Simulation summary

| compound | symmetry | experiment | functional | remark | result |
|---|---|---|---|---|---|
| inverse spinel Mn<sub>2</sub>FeO<sub>4</sub> | No. 74 | Mn2FeO4 (spinel): saturation moment per atom 0.221 μB | DFT (PBE) | - | maximum local magnetic moment 3.54 μ_B; saturation magnetization 0.15 T; absolute value of the spin polarization at E<sub>F</sub> 92 %; energetic preference for ferromagnetism over the lowest-lying alternative ordering -181 meV per magnetic atom |
| Ti<sub>6</sub>HCl<sub>12</sub> | No. 148 | - | r2SCAN+rVV10 | the magnetic order is undecided | maximum local magnetic moment 0.34 μ_B; saturation magnetization 0.03 T |
| vanadium molybdenum chloride VMoCl<sub>4</sub> | No. 13 | - | r2SCAN+U+rVV10 | - | maximum local magnetic moment 2.65 μ_B; saturation magnetization 0.00 T; energetic preference for ferromagnetism over the lowest-lying alternative ordering -46 meV per magnetic atom |
| lithium chromium nitride Li<sub>2</sub>CrN<sub>2</sub> | No. 115 | - | DFT (r2SCAN) | - | maximum local magnetic moment 1.75 μ_B; saturation magnetization 0.50 T; absolute value of the spin polarization at E<sub>F</sub> 100 %; energetic preference for ferromagnetism over the lowest-lying alternative ordering 6.7 meV per magnetic atom |
| Fe3Co3RhAs | R-3m | - | DFT (r2SCAN) | - | maximum local magnetic moment 3.20 μ_B; saturation magnetization 1.86 T; absolute value of the spin polarization at E<sub>F</sub> 49 %; energetic preference for ferromagnetism over the lowest-lying alternative ordering 237 meV per magnetic atom |
| Cr5O12Cl3 | R3 | - | r2SCAN+rVV10 | the magnetic order is undecided | maximum local magnetic moment 1.96 μ_B; saturation magnetization 0.10 T; energetic preference for ferromagnetism over the lowest-lying alternative ordering 0.0 meV per magnetic atom |
| magnesium titanium vanadium oxide MgTiVO<sub>4</sub> | No. 91 | - | r2SCAN+rVV10 | - | maximum local magnetic moment 1.87 μ_B; saturation magnetization 0.00 T; energetic preference for ferromagnetism over the lowest-lying alternative ordering -126.4 meV per magnetic atom |
| Li3MnH6 | R3 | - | DFT (r2SCAN) | - | maximum local magnetic moment 1.51 μ_B; saturation magnetization 0.29 T; energetic preference for ferromagnetism over the lowest-lying alternative ordering 4 meV per magnetic atom |
| CeSn4As5 | R-3m | - | DFT (r2SCAN) | the magnetic order is undecided | maximum local magnetic moment 1.02 μ_B; saturation magnetization 0.00 T; absolute value of the spin polarization at E<sub>F</sub> 0.0 %; energetic preference for ferromagnetism over the lowest-lying alternative ordering 0.0 meV per magnetic atom |
| uranium lead boride U<sub>7</sub>Pb<sub>2</sub>B<sub>10</sub> | No. 164 | - | DFT (PBE) | - | maximum local magnetic moment 1.83 μ_B; saturation magnetization 0.08 T; absolute value of the spin polarization at E<sub>F</sub> 10 %; energetic preference for ferromagnetism over the lowest-lying alternative ordering 0.0 meV per magnetic atom |
| niobium sulfide Nb<sub>5</sub>S<sub>8</sub> | No. 160 | - | DFT (PBE) | - | maximum local magnetic moment 0.58 μ_B; saturation magnetization 0.05 T; absolute value of the spin polarization at E<sub>F</sub> 96 %; energetic preference for ferromagnetism over the lowest-lying alternative ordering 6 meV per magnetic atom |
| V2FeB6 | R-3m | - | DFT (r2SCAN) | - | maximum local magnetic moment 2.84 μ_B; saturation magnetization 0.00 T; absolute value of the spin polarization at E<sub>F</sub> 0.0 %; energetic preference for ferromagnetism over the lowest-lying alternative ordering -13 meV per magnetic atom |
| NaLi3MnH6 | R-3m | - | DFT (r2SCAN) | the magnetic order is undecided | maximum local magnetic moment 0.74 μ_B; saturation magnetization 0.11 T; energetic preference for ferromagnetism over the lowest-lying alternative ordering -2 meV per magnetic atom |
| Zn2CoO3 | Cmc21 | - | DFT (r2SCAN) | - | maximum local magnetic moment 2.40 μ_B; saturation magnetization 0.00 T; energetic preference for ferromagnetism over the lowest-lying alternative ordering -7 meV per magnetic atom |
| MgMn<sub>4</sub>Al<sub>8</sub> intermetallic | No. 139 | - | DFT (r2SCAN) | the magnetic order is undecided | maximum local magnetic moment 2.63 μ_B; saturation magnetization 0.00 T; absolute value of the spin polarization at E<sub>F</sub> 0.0 %; energetic preference for ferromagnetism over the lowest-lying alternative ordering -1.3 meV per magnetic atom |
| Cs4CrAgAs3 | Pm | - | r2SCAN+rVV10 | - | maximum local magnetic moment 3.37 μ_B; saturation magnetization 0.00 T; energetic preference for ferromagnetism over the lowest-lying alternative ordering -79 meV per magnetic atom |